## C4Si3Zr in P-4m2, no. 115
GFN1-xTB (tight binding) results
calculated Eg: 0.90 eV

## Cl2CoF4Sn in P-1, no. 2
HSEsol results
calculated Eg: 3.55 eV

## GeSe5Sn4 in I4, no. 79
DD-RSH-CAM results
calculated Eg: 0.53 eV

## Al2MoNb in P4/mmm, no. 123
PBEsol+DMFT results
calculated Eg: 0.00 eV

## As2Be2Mg in P-3m1, no. 164
B1WC results
calculated Eg: 1.18 eV

## Cd5SSe5Zn in R3, no. 146, +1% (0001) biaxial strain, out-of-plane dimension fixed
HSE12s results
calculated Eg: 1.82 eV

## F6FeLa in Fm-3m, no. 225
CAM-B3LYP results
calculated Eg: 8.50 eV

## AlTaW2 in P4_2/mmc, no. 131
HISS results
calculated Eg: 0.00 eV

## Ag5CaSi in P4/mmm, no. 123, same cell size and shape as CaPd5Si
PBEsol results
calculated Eg: 0.00 eV

## alpha-O3SiSr, +3.6% isotropic strain within the (001) plane
HSE06 results
calculated Eg: 6.18 eV

## pyrochlore-type O7Sc2Si2
DD-RSH-CAM results
calculated Eg: 7.56 eV

## Ge2S3Te in P3m1
HSE12s results
calculated Eg: 0.00 eV